Al3Sc (Pm-3m), one S atom captured by the Al monovacancy by r2SCAN+rVV10 on rescaled r2SCAN geometries (remark: not checked against measurements) -> log₁₀ c_v for 50% S trapping at 100 °C (c_v in vacancies per host atom) -41.4, log₁₀ c_v for 50% S trapping at 400 °C (c_v in vacancies per host atom) -23.1, log₁₀ c_v for 50% S trapping at 800 °C (c_v in vacancies per host atom) -14.6